Calculations on In2GaYN4 in #6 (external pressure of 1.5 GPa) with GLLB-SC yield a theoretical energy band gap of 1.71 eV.

Calculations on FePt2Ni in #123 (under uniaxial strain of +2% in the [001] direction, other dimensions fixed) with DFT (PBEsol) yield a theoretical energy band gap of 0.00 eV.

With PW91, we obtain for TaNb2VO10 in P-4 (-2.4% biaxial strain in the (001) plane) a theoretical energy band gap of 2.32 eV.

With HSE06@PBE, we obtain for ordered Mg0.5Cd0.5Se in #156 a theoretical energy band gap of 2.11 eV.

Calculations on MgNiTi4O8 in F-43m with rSCAN yield a theoretical energy band gap of 0.00 eV.

Calculations on SbGaAs2 in #115 with DFT-LDA yield a theoretical energy band gap of 0.00 eV.

With PBEsol0, we obtain for NaLiNb2O6 in #146 a theoretical energy band gap of 5.27 eV.

With GW (G0W0 from PBE), we obtain for B2AlP3 in Imm2 a theoretical energy band gap of 1.06 eV.

Calculations on Zr2Nb3N5 in #187 with DFT-LDA yield a theoretical energy band gap of 0.00 eV.

Calculations on Sn3Ge2Si in P3m1 with DFT (PBEsol) yield a theoretical energy band gap of 0.00 eV.

Calculations on Al4TeSe2S in #156 (shear strain of +2.25% between the [1-100] and [11-20] directions) with GW (G0W0 from PBE) yield a theoretical energy band gap of 1.25 eV.

With PW91, we obtain for lead zirconate titanate 50/50 in #160 a theoretical energy band gap of 2.66 eV.

With r2SCAN+D3(BJ), we obtain for ordered Sn0.5Si0.5O2 in #65 (shear strain of +5.4% between the [100] and [001] directions) a theoretical energy band gap of 2.56 eV.

With GW (G0W0 from PBE), we obtain for HfSSe in #156 a theoretical energy band gap of 1.30 eV.

Calculations on InGa2ScN4 in #156 (+0.5% uniaxial strain parallel to [0001]) with DFT (PBEsol) yield a theoretical energy band gap of 1.10 eV.

With optB88-vdW, we obtain for Sn2CGe in #160 (+1% uniaxial strain parallel to [1-100]) a theoretical energy band gap of 0.00 eV.

With DFT (PBE), we obtain for Ca2ScSbO6 in #87 a theoretical energy band gap of 3.71 eV.

With TPSS, we obtain for Sn2AsI in R-3m (at 1.5 GPa) a theoretical energy band gap of 0.00 eV.

Calculations on Hf2ZrS6 in #164 (+1.5% uniaxial strain parallel to [1-100]) with DFT (PBE) yield a theoretical energy band gap of 0.77 eV.

Calculations on lead zirconium oxide in #38 ((010)-plane biaxial strain: -1.6%) with DFT (PBE) yield a theoretical energy band gap of 2.62 eV.

Calculations on TiMoCo4 in #216 with PBE+rVV10L yield a theoretical energy band gap of 0.00 eV.

With GW (G0W0 from PBE), we obtain for InGa3Se2S2 in #156 (+2% uniaxial strain parallel to [11-20]) a theoretical energy band gap of 1.45 eV.

Calculations on TiSiC2 in P3m1 with PBE0 yield a theoretical energy band gap of 2.10 eV.

With DFT (PBEsol), we obtain for BaSrW2O8 in I-4 (+2.25% biaxial strain in the (001) plane, other dimensions held) a theoretical energy band gap of 4.47 eV.